Computed values

compound & case & functional & remark & result \\
\hline
interstitial Cu atom in the vicinity of the a-HfO2/a-InGaZn4O7 interface & 1.7 Å into the amorphous InGaZn4O7 from interface 2, bonded to 4 O at charge +3, bonded to 3 O + 2 Zn at charge +1, Fermi level at the VBM of amorphous InGaZn4O7, against fcc Cu & HSE06 & one site in one model; includes a wider rearrangement of the stack; a hybrid's energy for a metal is a doubtful reference; not checked against measurements & formation energy (charge +3) -4.22 eV; formation energy (charge +1) -0.99 eV \\
Al(N(CH3)2) adsorbed on Al/Rh-terminated RhAl(110) precovered with 5.9 P per nm² & 1.01 nm² cell & rev-vdW-DF2 & this method missed its lab check on clean surfaces; the surface itself rearranges & formation energy (against Al(s), CH4(g), NH3(g) and H2(g)) -0.49 eV; change in adsorption energy from the clean surface (positive if weaker) -0.44 eV \\
N on O's site near the interface of SiO2 on Si(001) & 0.3 Å into the Si from interface 2, at a site bonded to 2 Si, Fermi level at the VBM of Si, against N2 molecules and O2 molecules & HISS & one site in one model; includes a wider rearrangement of the stack; its depth differs with its charge; not checked against measurements & formation energy (charge +1) 4.21 eV \\
COOH on Mo(321) with 7.2 preadsorbed Cl atoms per nm² & 1.11 nm² cell & rev-vdW-DF2 & this method missed its lab check on clean surfaces & formation energy (against H2O(g), CH4(g) and H2(g)) 0.97 eV; change in adsorption energy from the clean surface (positive if weaker) 0.60 eV \\
a Ga vacancy near the interface of Si3N4 on the polar faces of Al0.25Ga0.75N & 5.8 Å into the Al0.25Ga0.75N from interface 1, the metal face, (0001), of Al0.25Ga0.75N against Si3N4, at a site bonded to 4 N, Fermi level at the VBM of Al0.25Ga0.75N, against α-Ga & r²SCAN & one site in one model; the defect moves or rebonds away from this site; not checked against measurements & formation energy (charge +3) 6.08 eV; formation energy (charge +2) 6.69 eV \\
Al(CH2CHCH2)Cl on Al-terminated NiAl(100) & - & rev-vdW-DF2 & this method missed its lab check & formation energy (against Al(s), CH4(g), HCl(g) and H2(g)) -0.17 eV \\
OH adsorbed on Ir(211) precovered with 1.6 (MeCp) per nm² & 1.82 nm² cell & rev-vdW-DF2 & this method missed its lab check on clean surfaces & formation energy (against H2O(g) and H2(g)) -0.62 eV \\
SiH3SiHSiH3 on Si-terminated Mo3Si(110) with 3.7 preadsorbed PF3 per nm² & 1.35 nm² cell & r2SCAN+rVV10//rev-vdW-DF2 & the same calculation in rev-vdW-DF2 missed its lab check on clean surfaces; the layer rearranges into a higher form than its reference, and a lower one may exist & formation energy (against SiH4(g) and H2(g)) -1.23 eV \\
Al(dmap)(CH3) adsorbed on Al-terminated θ-CuAl2(001) precovered with 3.3 dmap per nm² & 1.83 nm² cell, dmap: 1-dimethylamino-2-propoxide & rev-vdW-DF2 & this method missed its lab check on clean surfaces & formation energy (against Al(s), CH4(g), H2O(g), NH3(g) and H2(g)) 4.75 eV \\
nitrogen substituting for oxygen near the interface of amorphous Al2O3 on amorphous InGaZn4O7 & 0.3 Å into the amorphous Al2O3 from interface 1, at a site bonded to 1 Al + 1 Ga + 2 Zn, Fermi level at the VBM of amorphous InGaZn4O7, against N2 molecules and O2 molecules & HISS & one site in one model; not converged with the cell's size; not checked against measurements & formation energy (charge +1) 3.35 eV \\
V_Si near the interface of SiO2 on the 4H polytype of SiC, (1-100) face & 5.5 Å into the 4H-SiC from interface 1, at a site bonded to 4 C, Fermi level at the VBM of 4H-SiC, against Si & HISS & one site in one model; the defect moves or rebonds away from this site; not checked against measurements & formation energy (charge +2) 3.94 eV; formation energy (charge +1) 5.39 eV; formation energy (charge 0) 7.76 eV \\
Pt(CO)2 adsorbed on Pt(111) & - & r2SCAN+rVV10//rev-vdW-DF2 & the same calculation in rev-vdW-DF2 missed its lab check & formation energy (against Pt(s), CH4(g), H2O(g) and H2(g)) 3.05 eV \\
Al(iPr-amd) adsorbed on Al-terminated Ni2Al3(10-11) & iPr-amd: N,N'-diisopropylacetamidinate & rev-vdW-DF2 & this method missed its lab check & formation energy (against Al(s), CH4(g), NH3(g) and H2(g)) 4.77 eV \\
CH2C(O)CHCCH_ad on the IrAl(110) facet terminated by both Al and Ir in the presence of 11.7 preadsorbed aluminum atoms per nm² & 1.02 nm² cell & optB88-vdW//rev-vdW-DF2 & the same calculation in rev-vdW-DF2 missed its lab check on clean surfaces; the surface itself rearranges & formation energy (against CH4(g), H2O(g) and H2(g)) 3.88 eV; change in adsorption energy from the clean surface (positive if weaker) -1.23 eV \\
adsorbed SiH3SiHSiH3 on Si-terminated NbSi2(10-12) carrying 6.5 pre-adsorbed Br per nm² & 1.53 nm² cell & rev-vdW-DF2 & this method missed its lab check on clean surfaces; the surface itself rearranges; the layer rearranges into a higher form than its reference, and a lower one may exist; an adsorbed state may be short-lived & formation energy (against SiH4(g) and H2(g)) 0.06 eV; change in adsorption energy from the clean surface (positive if weaker) 1.71 eV \\
H at an O vacancy site in amorphous In Mg oxide with In and Mg in the atomic ratio 5:1 & mean over sites, Fermi level at the conduction band minimum, against ½O2 and ½H2 & HSE06 & a learned potential made the glass; not checked against measurements; only 6 of 12 sites gave a value; some of its traps are shallow in r2SCAN, and may ionise in a larger cell & formation energy (charge -1) 4.78 eV \\